HoAl3(BO3)4 in R32, No. 155 by r2SCAN => elastic tensor component C11 423 GPa, elastic tensor component C12 214 GPa, elastic tensor component C13 99.1 GPa, elastic tensor component C33 280 GPa, elastic tensor component C44 75.7 GPa, elastic tensor component C14 25.7 GPa
C10H18Al2N2O12 in C2 by r2SCAN+rVV10 => density of states effective mass for electrons 6.0 m₀, effective conduction band density of states (300 K) 3.6e+20 cm^-3, energy of the next conduction band above the lowest one 0.12 eV, effective mass of holes 9.3 m₀, DOS effective mass m*_DOS (holes) 14 m₀, 300 K effective density of valence-band states NV 1.3e+21 cm^-3
Pd9Al2Sb in P4/mmm, No. 123 by r2SCAN => Pd 4d partial density of states at the Fermi level per eV per Pd atom 0.65, Al 3p partial density of states at the Fermi level per eV per Al atom 0.17, Sb 5s partial density of states at the Fermi level per eV per Sb atom 0.027, Sb 5p partial density of states at the Fermi level per eV per Sb atom 0.28
BaTm2NiO5 in Pnma, No. 62 by r2SCAN+U => effective mass of electrons 2.70 m₀
Sr2AuZn4Sn3 in P-4m2, No. 115 by r2SCAN => Im ε_inter at ħω = 3 eV 16, Im ε_inter at ħω = 5 eV 5.8
Sc6AlBi2 in P-62m, No. 189 by r2SCAN => spin contribution to the total magnetic moment with SOC 5.62 μB per formula unit
Sc2Mn2Si2C in C2/m, No. 12 by r2SCAN => E_f -0.61 eV per atom
Mo2Fe3Co in P63/mmc, No. 194 by r2SCAN => reflectivity for light of wavelength 450 nm 62 %, reflectivity for light of wavelength 550 nm 61 %, reflectivity for light of wavelength 633 nm 61 %, reflectivity for light of wavelength 650 nm 61 %
C24H22Cl6N6O4Zn in C2 by r2SCAN+rVV10 => N 2p orbital occupancy per atom 3.4, barycentre of the filled part of the N 2p band referenced to the valence band edge Ev -4.23 eV, H 1s orbital occupancy per atom 0.7, barycentre of the filled part of the H 1s band referenced to the valence band edge Ev -5.42 eV, Cl 3p orbital occupancy per atom 5.3, barycentre of the filled part of the Cl 3p band referenced to the valence band edge Ev -1.93 eV
Cu6ZnGe in P-6m2, No. 187 by r2SCAN => electronic density of states at the Fermi level N(EF) 0.29 per eV per atom
beta-Y2Si2O7 in C2/m, No. 12 by HSE06 => theoretical energy band gap 6.60 eV
Nb12WAl3 in Pmmm, No. 47 by r2SCAN => ωp 2.93 eV, vF,rms 2.48 ×10⁵ m/s, figure of merit ρ0λ 15.5 ×10⁻¹⁶ Ω m², minimum plasma energy ħω_p 2.68 eV, largest intraband plasma frequency 3.07 eV, resistivity × MFP along the best axis 14.3 ×10⁻¹⁶ Ω m²
TlScSe4 in P4/nbm, No. 125 by r2SCAN+rVV10 => density of states effective mass for electrons 1.3 m₀, effective conduction band density of states (300 K) 3.9e+19 cm^-3, energy of the next conduction band above the lowest one 0.42 eV, effective mass of holes 0.43 m₀, DOS effective mass m*_DOS (holes) 1.2 m₀, 300 K effective density of valence-band states NV 3.4e+19 cm^-3
Ca2NiPt3Ge4 in P-4m2, No. 115 by r2SCAN => Ca 3d partial density of states at the Fermi level per eV per Ca atom 0.34, Ni 3d partial density of states at the Fermi level per eV per Ni atom 0.77, Pt 5d partial density of states at the Fermi level per eV per Pt atom 0.31, Ge 4s partial density of states at the Fermi level per eV per Ge atom 0.050, Ge 4p partial density of states at the Fermi level per eV per Ge atom 0.41
Tl2TbHoSe4 in P2/m by r2SCAN+rVV10 shifted to the HSE06 gap => index of refraction along b at a wavelength of 589 nm 2.94, na(589 nm) 2.94, refractive index at 589 nm normal to the ab plane 3.06
HfTiN in P3m1 by r2SCAN => Hf 5d orbital occupancy per atom 2.7, occupied Hf 5d band center relative to the Fermi level -2.26 eV, Ti 3d orbital occupancy per atom 2.7, occupied Ti 3d band center relative to the Fermi level -1.86 eV, N 2p orbital occupancy per atom 4.1, occupied N 2p band center relative to the Fermi level -5.22 eV
LiScZrS4 in Imma, No. 74 by r2SCAN => effective mass of electrons 0.53 m₀
Rb2TlHoF6 in I4/m, No. 87 by r2SCAN => energy separation between the two highest valence bands 1.84 eV
Pb2MoO5 in C2/m, No. 12 by r2SCAN => EFG tensor eigenvalue Vzz for Mo -3.63 ×10²¹ V/m², EFG asymmetry parameter η at the Mo site 0.57, absolute value of the nuclear quadrupole coupling constant of molybdenum 1.93 MHz, max. NQR freq. (Mo) 0.548 MHz
TaNbIr2 in P4/mmm, No. 123 by r2SCAN => Im ε_inter at ħω = 0.5 eV 34, Im ε_inter at ħω = 0.75 eV 21, Im ε_inter at ħω = 1 eV 12, Im ε_inter at ħω = 1.25 eV 5.6, Im ε_inter at ħω = 1.5 eV 5.4, Im ε_inter at ħω = 2 eV 18
BaAl3 in Pmma by r2SCAN => spectral extent of optical hyperbolicity 0.00 eV, absorptive part ε2 of the interband dielectric function averaged from 800 to 2500 nm 34
TiNi3Al2 in P4/mmm, No. 123 by r2SCAN => Weiss constant θ 270 K
Ti3IrAl2N in Fd-3m by r2SCAN => average atomic basin volume of titanium from Bader analysis 10.5 Å³, average atomic basin volume of iridium from Bader analysis 32.3 Å³, average atomic basin volume of aluminum from Bader analysis 9.2 Å³, average atomic basin volume of nitrogen from Bader analysis 12.1 Å³
CaAu2In2 in P21/m, No. 11 by r2SCAN => E_f -0.56 eV per atom
Ru2Ir in C2/m, No. 12 by r2SCAN => shortest Ru–Ru bond length 2.63 Å, shortest Ru–Ir bond length 2.65 Å
Bi2FeF8 in C2/m, No. 12 by r2SCAN+U+rVV10 => magnetization M 0.00 Bohr magnetons per atom
ScNiB2 in Pnma, No. 62 by r2SCAN => spectral extent of optical hyperbolicity 0.00 eV, absorptive part ε2 of the interband dielectric function averaged from 800 to 2500 nm 43
TlCaF5 in C2/c, No. 15 by r2SCAN => shortest Tl–F bond length 2.07 Å, shortest Ca–F bond length 2.20 Å
Ca5(O2)(PO4)3 in P63/m by r2SCAN => shortest O–O bond length 1.31 Å, shortest P–O bond length 1.54 Å, shortest Ca–O bond length 2.33 Å
Ga2Se3 in P6122, No. 178 by r2SCAN+rVV10 => K/μ 1.65, longitudinal wave velocity 3.68 km/s, shear sound velocity 2.13 km/s, mean sound velocity vm 2.36 km/s, θ_Debye 241 K, minimum lattice contribution to the thermal conductivity 0.52 W/m-K
AgAuCr2Se4 in P-6m2, No. 187 by HSE06 => theoretical minimum direct band gap 1.93 eV, bandgap calculated with spin–orbit coupling (SOC) 1.05 eV
NiRuZnAl in Pmmm, No. 47 by r2SCAN => elastic tensor component C11 269 GPa, elastic tensor component C12 155 GPa, elastic tensor component C13 156 GPa, elastic tensor component C22 340 GPa, elastic tensor component C23 91.0 GPa, elastic tensor component C33 332 GPa